Simulation summary

compound & symmetry & case & theory & remark & lattice thermal conductivity at 300 K (with only the defect's force-constant change) [W/(m K)] \\
\hline
3C-SiC & F-43m & H on C's site, charge +3, no free-carrier scattering, 1e20 defects/cm³ & r2SCAN + T-matrix and Boltzmann transport & this method missed its lab check on dopants that give free carriers; the defect's scattering is probably a little low; rough, as an atom is too loosely held to be harmonic & 192 \\